Calculations on NiSr₄S₆ (space group R3̄c, #167) with rSCAN yield a theoretical VBM–CBM gap of 0.5 eV. Calculations on iodine substituting for tellurium (ITe) (site 3 of 5) in ordered WSe₀.₇₅Te₁.₂₅ (space group P3m1, #156) (substituted fraction x = 1/15) with r2SCAN+rVV10 yield a ΔE_sub of 1.2 eV. Calculations on RhNiCu4 (space group P4/mmm) with HSE06 (remark: doubtful: it includes the strain energy of another functional's geometry) yield a formation energy of 0.1 eV/atom. With r2SCAN, we obtain for Sb substituting for Hg in Cu2HgSiS3Te (space group Cm) (1 in 4) a lattice parameter a of 8.024 Å, a lattice parameter b of 8.153 Å, a cell length c of 6.493 Å, an average distance from the impurity site to the 4 nearest atoms of 2.772 Å and a relative change in mean atomic volume of 1.079 %. With r2SCAN+SOC, we obtain for the (11-20) surface of LaGa2Si2 (space group P-3m1) (12.8 Å film) a surface formation energy of 0.9 J/m2. With PBEsol, we obtain for BiSnSc₄N₂ (space group P6̄m2, #187) a density of states within about 0.4 eV of the Fermi energy of 0.427 states/eV per atom. With HSE06, we obtain for the GaRhRuTa(100) surface (space group I4̄m2, #119) (film thickness 10.3 Å) a theoretical VBM–CBM gap of 0.0 eV. With HSE12s, we obtain for the Sn₂RuLa₅(010) surface (space group Pbam, #55) (film thickness 6.2 Å) a theoretical VBM–CBM gap of 0.0 eV. With PBEsol, we obtain for the NiRhNb(100) surface (space group Amm2, #38) (film thickness 17.3 Å) a density of states within about 0.2 eV of the Fermi energy of 0.709 states/eV per atom. Calculations on the SnGa₅Ti₄(110) surface (space group P4/m, #83) (film thickness 13.4 Å) with r2SCAN yield a WF of 3.6 eV. With LDA, we obtain for the KRbSe₅(010) surface (space group Cm, #8) (film thickness 8.4 Å) (remark: doubtful: it includes the strain energy of another functional's geometry) a surface formation energy of 0.3 J/m2. With LDA, we obtain for the ordered In₀.₅Ga₀.₅O(101̄0) surface (space group R3̄m, #166) (film thickness 5.2 Å) a WF of 5.9 eV.